crystal, space group, system, method, remark, result
beta-silicon nitride, -, "arsenic-on-silicon substitution, charge -2, spin 1/2, about C1 symmetry, nucleus: Si with 4 N at 1.70 to 1.76 Å, 2.91 Å from the atom with the most spin", r²SCAN on HSE06 geometries, this charge is never the stable one; the isotropic part lacks core polarization, Fermi-contact hyperfine coupling a for silicon-29 -20.2 MHz; anisotropic ²⁹Si hyperfine constant b (A∥ = a + 2b) -1.32 MHz
rhodium metal, Fm-3m, "self-supporting film (orientation (110), thickness 0.94 nm), thickness of 7 atomic planes", r²SCAN, "not checked against measurements; magnetic here, unlike the bulk, perhaps spuriously", energy ΔE above the bulk crystalline phase (T = 0 K) 0.479 eV atom⁻¹; excess energy normalized by the nominal surface area at 0 K 2.62 J/m²
the gas-phase ion-pair formation e⁻ + SiF2Br → SiFBr⁺ + F⁻ + e⁻, -, -, PBE0-D3(BJ)//ωB97X-D3(BJ), not checked against measurements, thermochemical threshold at 0 K 11.10 eV
isolated Sr⁰–Pd⁰ atom pair, -, "state: lowest found, energy reference: free atoms", scalar-relativistic PBE0, not checked against measurements, interaction potential at an internuclear distance of 0.7 Å 864.6 eV; interaction potential at an internuclear distance of 0.8 Å 524.6 eV; interaction potential at an internuclear distance of 0.9 Å 315.3 eV; interaction potential at an internuclear distance of 1 Å 191.3 eV; interaction potential at an internuclear distance of 1.1 Å 118.0 eV; interaction potential at an internuclear distance of 1.2 Å 73.68 eV
GaBr3 adsorbed on hydroxylated α-cristobalite SiO2(101) with 4.9 single Si–OH groups per nm², -, associative (non-dissociative) adsorption at 0.61 nm⁻², r²SCAN+rVV10, -, "E_def,surf 0.29 eV; adsorbate deformation energy 0.26 eV; interaction energy of the deformed adsorbate and surface -1.78 eV; adsorption energy contribution from nonlocal vdW correlation -0.28 eV; zero-point vibrational energy difference upon adsorption 0.02 eV; highest harmonic vibrational frequency of the adsorbate 325 1/cm"
"NO adsorbed on Mo(110), with half a layer of O in threefold hollows (2×1)", -, "coverage 0.89 per nm², intact", RPBE, not checked against measurements; a bond of the surface opens, "electronic adsorption energy ΔE_ads, exothermic negative -2.21 eV"
a-InGaZnO4 at a low density of 4.75 g/cm³, -, "11 non-hydroxyl O atoms (those within 4 Å of the defect) at an O vacancy holding two H (charge +2; as one H on metal and a hydroxyl; the missing O was bonded to 2 In and 1 Ga; nearest metals Ga at 1.7 Å, In at 2.0 Å, In at 2.3 Å, In at 3.6 Å and Zn at 4.6 Å)", r²SCAN, "not checked against measurements; a learned potential made the glass; without the cell's charged background, about 0.2 eV higher per unit of positive charge", initial-state contribution to the mean oxygen 1s binding-energy shift from the same atoms in the absence of the defect 0.32 eV
bare C54-TiSi2(001), -, "reaction Mo(NMe2)4 → Mo(NMe2)3* + NMe2* (Mo(NMe2)4 = tetrakis(dimethylamido)molybdenum), 1.57 nm² cell, gas at 10 Pa", transition-state theory on rev-vdW-DF2//r²SCAN+rVV10, "this method missed its lab check on sticking probabilities; a structure isn't fully relaxed; its electronic state is in doubt; other bonds change too; the product can fall back, so it assumes a further step that takes 1 s; the slab has a lower form; with estimated vibrations", "log10 of the net turnover frequency in s⁻¹ at 150 °C, neglecting competing reactions -4.8; log10 of the net turnover frequency in s⁻¹ at 250 °C, neglecting competing reactions -4.1; log10 of the net turnover frequency in s⁻¹ at 350 °C, neglecting competing reactions -3.6; log10 of the net turnover frequency in s⁻¹ at 450 °C, neglecting competing reactions -3.3"
substitutional Ru on one Al site 5.3 Å below the Al-terminated Al3Ta(110) surface, -, -, RPBE on rescaled rev-vdW-DF2 geometries, the same calculation in rev-vdW-DF2 missed its lab check on pure metals, E_f(Ru_Al) with respect to solid Ru and Al 0.64 eV
an O vacancy with added NH near the interface of amorphous SiO2 on amorphous InGaZnO4 (model 2), -, 0.5 Å into the amorphous InGaZnO4 from interface 1, HSE06, one site in one model; the passivant doesn't stay bonded at the defect; this method missed its lab check, "A_iso(14N) of the atom with the highest spin population, q = +4 26.7 MHz"
brookite TiO2 with 2 Zn for Ti and 2 O vacancies in 8 formula units, -, "most stable of the configurations tested, unstressed, P21 space group", r²SCAN+rVV10, not checked against measurements; the brookite cell's phonons weren't tested, mean Zn–X distance (X = bonded atom) 1.937 Å; effective CN of Zn atoms 3.9; mean Ti–X distance (X = bonded atom) 1.900 Å; effective CN of Ti atoms 5.1
"aqueous conversion of [CeF3(OH)(H2O)2]⁻ (trigonal prismatic, doublet) to [CeF3(OH)(H2O)2]⁻ (octahedral, doublet)", -, -, ωB97M-V/SMD//B3LYP-D4 with 12 explicit outer waters and a learned potential's vibrations, not checked against measurements; unsure by about 10 kJ/mol, standard Gibbs free energy change at 25 °C 7.0 kJ/mol
"wurtzite-type GaN with scandium on 41.7% of the cation sites, filling adjoining basal planes sequentially", -, "relaxed lattice, Ga28Sc20N48 simulation cell", HSE06 on r²SCAN+rVV10 geometries, this method missed its lab check, calculated E_g (counting any defect levels) 3.65 eV
second activated complex in the rupture of the Si–N bond of Si(NH2)3–NH2 (a cluster mimicking silicon nitride) by NH2O⁻ in aqueous medium, -, "3 further explicit waters, etchant at 1 mol/L, associative path; at this point: H transfer", B3LYP-D4/C-PCM, -, length of the Si–N bond to the leaving group 1.918 Å; imaginary-mode frequency ν_i (magnitude) 994 1/cm
amorphous In3GaZn2O8 with an amorphous Al2O3 overlayer, -, O atom (bonded to 3 Al at 1.73 to 2.07 Å; 4.2 Å into the amorphous Al2O3 from the interface) in a stack, PBEsol ΔSCF on HSE06 geometries, atoms' shifts narrowly missed their lab check; one small model of the interface; includes this model's interface dipole, "O 1s binding energy shift relative to the average inside the amorphous In3GaZn2O8 0.41 eV; O 1s BE shift due to initial-state effects, relative to the average BE inside the a-In3GaZn2O8 layer -0.87 eV; screening contribution to the O 1s binding energy shift relative to the average in the amorphous In3GaZn2O8 interior 1.28 eV"
the reaction chain-C6* → 2 CCC* on Al-terminated γ-TiAl(110), -, chain-C6: a chain of bare carbon atoms, r²SCAN+rVV10//rev-vdW-DF2, the same calculation in rev-vdW-DF2 missed its lab check; the slab's lower magnetic state isn't used, "intrinsic activation energy of the surface step, from the adsorbed reactant 1.43 eV"